Q: What does r2SCAN+rVV10 give for Cl3 Nb1 [Amm2, No. 38]?
A: The volume is 25.0 Å³ per atom.

Q: What does r2SCAN+rVV10 give for Ge2 S1 Se3 [I4_1/acd, No. 142]?
A: The volume is 26.8 Å³ per atom.

Task: estimate the r2SCAN result for Al1 Mn2 O6 [P4_2/mnm, No. 136].
Answer: volume 9.1 Å³ per atom

Q: What does r2SCAN+rVV10 give for Ac1 Nb1 O4 [Pnma, No. 62]?
A: The volume is 14.3 Å³ per atom.

Task: estimate the r2SCAN result for Np1 O4 Sr1 [Cmmm, No. 65].
Answer: volume 16.1 Å³ per atom

Task: estimate the r2SCAN result for Ba1 K1 O24 Si8 Ti4 [C2/m, No. 12].
Answer: volume 12.2 Å³ per atom

Task: estimate the HSE06 result for Al3 O7 Sr1 Y1 [Cmm2, No. 35].
Answer: volume 12.9 Å³ per atom

Task: estimate the r2SCAN result for SrCa2SbBO3 [P63/mmc].
Answer: volume 19.3 Å³ per atom

Q: What does r2SCAN+rVV10 give for V2O5·3H2O [P1, No. 1]?
A: The volume is 10.2 Å³ per atom.

Q: What does r2SCAN give for Hf7 O16 Te1 [P1, No. 1]?
A: The volume is 11.8 Å³ per atom.

Task: estimate the r2SCAN result for Ba16OsW7O40 [Cm].
Answer: volume 15.3 Å³ per atom

Q: What does r2SCAN give for Sc3 Sn3 Zr2 [P6_3/mcm, No. 193]?
A: The volume is 23.3 Å³ per atom.

Q: What does r2SCAN give for Ca5 Sb1 Si2 [I4/mcm, No. 140]?
A: The volume is 27.8 Å³ per atom.

Task: estimate the r2SCAN result for N4 Si1 Sn1 Zn2 [Pc, No. 7].
Answer: volume 11.8 Å³ per atom

Task: estimate the r2SCAN result for TiMo2Au [P4/mmm].
Answer: volume 16.1 Å³ per atom

Q: What does r2SCAN give for C1 Pt32 Tc8 [R-3m, No. 166] (without spin polarization)?
A: The volume is 14.8 Å³ per atom.

Task: estimate the r2SCAN result for Ge1 Ni1 Zr1 [Pnma, No. 62].
Answer: volume 15.5 Å³ per atom

Q: What does HSE06 give for cubic pyrochlore Sc2Ge2O7?
A: The volume is 10.0 Å³ per atom.

Task: estimate the r2SCAN result for Li17 N17 Zr9 [Cm, No. 8].
Answer: volume 10.6 Å³ per atom

Task: estimate the r2SCAN result for Al1 O1 Zr3 [Pm-3m, No. 221].
Answer: volume 17.5 Å³ per atom

Q: What does r2SCAN give for Be1 Li2 O2 [P2_1/c, No. 14]?
A: The volume is 7.7 Å³ per atom.

Q: What does r2SCAN give for O32 Te1 Ti15 [Cm, No. 8]?
A: The volume is 10.6 Å³ per atom.

Q: What does r2SCAN give for Ag7 Al2 [P-3m1, No. 164]?
A: The volume is 16.9 Å³ per atom.

Task: estimate the r2SCAN result for Ba4 Cu4 La4 O23 Ti4 [P4/mmm, No. 123].
Answer: volume 12.6 Å³ per atom

Task: estimate the HSE06+D3 result for As1 Bi1 Br2 Mg1 [R3m, No. 160].
Answer: volume 27.8 Å³ per atom

Task: estimate the r2SCAN result for Cs2CaLa2Ti4O13 [Cmc21].
Answer: volume 13.9 Å³ per atom

Task: estimate the r2SCAN result for N1 Ti1 Zr4 [C2/c, No. 15].
Answer: volume 19.2 Å³ per atom

Q: What does r2SCAN+rVV10 give for Pd2 Sc1 Te4 [P-3m1, No. 164]?
A: The volume is 23.7 Å³ per atom.

Q: What does r2SCAN+rVV10 give for Li1 Pt1 Zn2 [F-43m, No. 216]?
A: The volume is 13.3 Å³ per atom.

Q: What does r2SCAN+rVV10 give for Ga1 In1 S3 [Pnnm, No. 58]?
A: The volume is 22.3 Å³ per atom.

Q: What does r2SCAN give for C2 S2 Sn1 Ta3 [R-3m, No. 166]?
A: The volume is 15.6 Å³ per atom.

Q: What does r2SCAN give for B8 Hf3 K1 O2 Sc2 [P-6m2, No. 187]?
A: The volume is 10.8 Å³ per atom.